DFT results

| crystal | theory | remark | Mo-C distance in the transition state (breaking bond) [Å] | C-H distance in the transition state (forming bond) [Å] | magnitude of the transition state's imaginary frequency (rigid slab) [cm-1] | net Bader charge on the adsorbate in the transition state [e] | zero-point correction to the forward barrier [eV] |
|---|---|---|---|---|---|---|---|
| surface reaction MoO2(CH3)Cl* + H* ⟶ MoO2Cl* + CH4* on the Mo(321) slab | rev-vdW-DF2 | the saddle is only one stage's, and another may be higher; DFT didn't follow the whole path | 2.27 | 1.52 | 950 | -2.08 | -0.01 |